Computed values

We ran r2SCAN on (Ca, Ti) co-doped layered hexagonal AlN with 8.33% Ca and 8.33% Ti on the cation sites, layers held flat (on a wurtzite-phase (0001) template at -2% epitaxial strain, single quasirandom Al40Ca4Ti4N48 supercell) (remark: not checked against measurements) and found that its total energy relative to the wurtzite-structure film is 528.4 meV per formula unit.
We ran HSE06 on r2SCAN+rVV10 geometries on (Zn, Hf) co-doped layered hexagonal GaN with 16.7% Zn and 16.7% Hf on the cation sites, layers held flat (on a wurtzite-phase (0001) template at -2% epitaxial strain, single quasirandom Ga32Zn8Hf8N48 supercell) (remark: not checked against measurements) and found that its total energy relative to the wurtzite-structure film is 475.8 meV per formula unit.
We ran r2SCAN+rVV10 on layered hexagonal (held flat) ZnO with Be on 8.33% of the cation sites (clamped to the wurtzite phase's (0001) plane at +3% biaxial strain, one quasi-random Zn44Be4O48 cell) (remark: not checked against measurements) and found that its total energy relative to the wurtzite-structure film is 127.0 meV per formula unit.
We ran PBEsol on layered hexagonal (held flat) GaN with Ca on 16.7% of the cation sites and Ti on 16.7% of the cation sites (clamped to the wurtzite phase's (0001) plane at 0% biaxial strain, one quasi-random Ga32Ca8Ti8N48 cell) (remark: not checked against measurements) and found that its total energy relative to the wurtzite-structure film is 354.6 meV per formula unit.